{"formula": "CaPtInGa", "sg": "C2/m", "xc": "DFT (r2SCAN)", "DOS at E_F with SOC [per eV per atom]": 0.39}
{"formula": "K2UBr5", "sg": "Pnma", "xc": "r²SCAN+U", "magnetic moment at the U site [μ_B]": 2.80}
{"formula": "Li3Ag3ZnF8", "sg": "R-3m", "xc": "r²SCAN with spin–orbit coupling", "r2SCAN-calculated gap including spin-orbit effects [eV]": 2.33}
{"formula": "C16H14N4NiO6S4", "sg": "P-1", "xc": "r²SCAN with spin–orbit coupling", "depth of the split-off band below the valence-band maximum [eV]": 0.16, "spin-splitting energy ΔE (VB) [meV]": 0.00, "valence-band spin-splitting constant [eV Å]": 0.00, "conduction-electron spin splitting [meV]": 0.00, "k-linear conduction-band spin-splitting coefficient [eV Å]": 0.00}
{"formula": "NiMn(PO4)2", "sg": "R3", "xc": "r²SCAN+U", "shortest P–O bond length [Å]": 1.48, "shortest Mn–O bond length [Å]": 1.82, "shortest Ni–O bond length [Å]": 1.96}
{"formula": "Ca2MnPd4Ge3", "sg": "P-4m2", "xc": "DFT (r2SCAN)", "modulus of the manganese nuclear quadrupole coupling e²Qq/h [MHz]": 14.1, "highest zero-field quadrupole resonance frequency of the Mn nuclei [MHz]": 4.23}
{"formula": "Ca2Ni3Ga4", "sg": "Fmmm", "xc": "DFT (r2SCAN)", "ΔE_f [eV per atom]": -0.39}
{"formula": "Ti3GeO", "sg": "Cmcm", "xc": "DFT (r2SCAN)", "Ti 3d electron count per atom (filled states)": 2.9, "titanium 3d band centre (filled states only, Fermi level at zero) [eV]": -2.04, "Ge 4s electron count per atom (filled states)": 1.4, "germanium 4s band centre (filled states only, Fermi level at zero) [eV]": -9.54, "Ge 4p electron count per atom (filled states)": 3.2, "germanium 4p band centre (filled states only, Fermi level at zero) [eV]": -3.45}
{"formula": "yaroshevskite (Cu9V4O18Cl2)", "xc": "r²SCAN+U", "Cu 3d electron count per atom (filled states)": 9.2, "copper 3d band centre (filled states only, valence band top at zero) [eV]": -3.74, "V 3d electron count per atom (filled states)": 2.9, "vanadium 3d band centre (filled states only, valence band top at zero) [eV]": -4.07, "O 2p electron count per atom (filled states)": 4.9, "oxygen 2p band centre (filled states only, valence band top at zero) [eV]": -3.41}
{"formula": "Ag3Sc3ZrTe8", "sg": "R-3m", "xc": "r²SCAN+rVV10", "DOS at E_F with SOC [per eV per atom]": 0.02}
{"formula": "Y8C3Te2", "sg": "P-1", "xc": "DFT (r2SCAN)", "Y 4d PDOS at E_F (states/eV/Y atom)": 0.69, "C 2p PDOS at E_F (states/eV/C atom)": 0.082, "Te 5s PDOS at E_F (states/eV/Te atom)": 0.007, "Te 5p PDOS at E_F (states/eV/Te atom)": 0.061}
{"formula": "Cs2InP", "sg": "Amm2", "xc": "r²SCAN+rVV10", "volume [Å3/atom]": 40.6}
{"formula": "Ti3FePd12", "sg": "P4/mmm", "xc": "DFT (r2SCAN)", "volume dependence of the magnetic moment, ∂ln m/∂ln V": 0.14, "inverse volume compressibility [GPa]": 193}
{"formula": "MgTa2Ir3Sb3", "sg": "Cc", "xc": "DFT (r2SCAN)", "electron effective mass [m0]": 0.64}
{"formula": "Cr4AlSiC2", "sg": "P-6m2", "xc": "r²SCAN with spin–orbit coupling", "MCA constant [MJ/m³]": 0.23, "anisotropy energy E_ani [meV per magnetic atom]": 0.031}
{"formula": "RbHClF", "sg": "Ima2", "xc": "DFT (r2SCAN)", "ΔE_f [eV per atom]": -1.95}
{"formula": "CeMn2UO8", "sg": "I-4", "xc": "r²SCAN+U shifted to the HSE06 gap", "real part of the refractive index at 589 nm with the electric field perpendicular to c": 3.28, "refractive index for 589 nm light polarised parallel to the c-axis": 2.75}
{"formula": "KAuSe5", "sg": "Ibam", "xc": "r²SCAN with spin–orbit coupling", "spin-splitting energy ΔE (VB) [meV]": 0.00, "valence-band spin-splitting constant [eV Å]": 0.00, "conduction-electron spin splitting [meV]": 0.00, "k-linear conduction-band spin-splitting coefficient [eV Å]": 0.00}
{"formula": "Tl2HgSn3Cl8", "sg": "R3m", "xc": "r²SCAN+rVV10", "average Bader volume of Tl [Å^3]": 38.5, "average Bader volume of Hg [Å^3]": 52.1, "average Bader volume of Sn [Å^3]": 22.5, "average Bader volume of Cl [Å^3]": 34.2}
{"formula": "Ca2Au2Zn3", "sg": "C2/m", "xc": "DFT (r2SCAN)", "optical reflectivity R at 450 nm [%]": 67, "optical reflectivity R at 550 nm [%]": 67, "optical reflectivity R at 633 nm [%]": 69, "optical reflectivity R at 650 nm [%]": 69}
{"formula": "MnPd2Au5", "sg": "Pbam", "xc": "DFT (r2SCAN)", "DOS at E_F with SOC [per eV per atom]": 0.27}
{"formula": "Pd9AuIn2", "sg": "P4/mmm", "xc": "DFT (r2SCAN)", "color coordinate L*": 82, "a* (CIELAB colour)": 0.00, "b*": 6, "CIELAB chroma": 6}
{"formula": "LaNiAgGa2", "sg": "P4/nmm", "xc": "DFT (r2SCAN)", "color coordinate L*": 80, "a* (CIELAB colour)": 4, "b*": 9, "CIELAB chroma": 10}
{"formula": "La2CuZn3Ge4", "sg": "P-4m2", "xc": "DFT (r2SCAN)", "G [GPa]": 43.8, "elastic modulus (E) [GPa]": 112, "Poisson coefficient": 0.28, "ρ [g/cm³]": 7.11, "inverse volume compressibility [GPa]": 84.8, "universal anisotropy index A^U": 0.21}